First-principles data

* BaPtGe (001) in P2_13, No. 198, t_film = 13.5 Å: PBEsol workfunction 3.07 eV
* Mg4Ga2N (110) in I4_1/amd, No. 141, t_film = 4.5 Å: PBEsol workfunction 3.83 eV
* Y4RuIr2 (10-11) in R-3m, No. 166, t_film = 8.1 Å: PBEsol workfunction 2.75 eV
* MgTiZn2 (110) in Fm-3m, No. 225, t_film = 4.5 Å: r2SCAN workfunction 3.82 eV
* TaNb2Mo3 in P4/mmm, (110) surface, 9.0 Å film: LDA workfunction 4.30 eV
* Co2PtNi3 in Amm2, (010) surface, 6.4 Å film: HSEsol (remark: doubtful: the run may have ended in a false, metastable or unconverged electronic or spin state) workfunction 4.48 eV
* NaCl-type neptunium monotelluride (110), t_film = 6.5 Å: PBEsol workfunction 3.07 eV
* Pt2NiAg, (11-20) surface slab, thickness ≈ 8 Å, Cu substituted for the outermost Ag: r2SCAN workfunction 4.76 eV
* VMnFeGa (110) in F-43m, No. 216, t_film = 6.0 Å: r2SCAN+rVV10 (remark: doubtful) workfunction 4.62 eV
* YInSe3 in P3m1, No. 156, free-standing 2D crystal, 2-layer slab: rVV10 (remark: doubtful) workfunction 6.81 eV
* Pd4AuCu, (110) film, about 12 Å thick: AM05 (remark: doubtful) workfunction 5.13 eV
* TiPtSi2 (100) in Pmn2_1, No. 31, t_film = 4.0 Å: WC workfunction 4.67 eV